Substitutional B on the Zn site in ordered ZnSe0.25S0.75 [P-43m] (chemically ordered alloy) was studied in r²SCAN, where its shortest B–S bond length, q = -1 equals 1.91 Å and its B displacement from the ideal lattice site, charge state -1 equals 1.16 Å.

polar orthorhombic (Pca21) HfO2 with Ti on 6.25% of the cation sites ((001) film at 0% biaxial strain, one quasi-random Hf30Ti2O64 cell, lowest unconstrained path found for polarization reversal in 32 formula units) was studied in HSE06 on r2SCAN+rVV10 geometries (remark: not checked against measurements), where its energy barrier for polarization reversal equals 38.6 meV per formula unit.

the CH3OH* → CH2OH* + H* step on the (101) face of Al/Cu-terminated θ-CuAl2 was studied in RPBE//rev-vdW-DF2, where its barrier height from the adsorbed reactant to the transition state equals 1.89 eV and its apparent activation energy relative to the gas-phase reactant equals 1.64 eV.

Within r²SCAN, cleavage along the (111) plane of germanium (Ge) [Fd-3m] (fracture between adjacent planes of atoms initially 2.46 Å apart) is found to have an energy per unit area to pull the two half-crystals rigidly apart by 1.4 Å of 1.929 J/m2, an energy per unit area to pull the two half-crystals rigidly apart by 1.9 Å of 2.261 J/m2, an energy per unit area to pull the two half-crystals rigidly apart by 2.6 Å of 2.412 J/m2, an energy per unit area to pull the two half-crystals rigidly apart by 3.6 Å of 2.459 J/m2 and an ideal work of separation (rigid, fully separated) of 2.473 J/m2.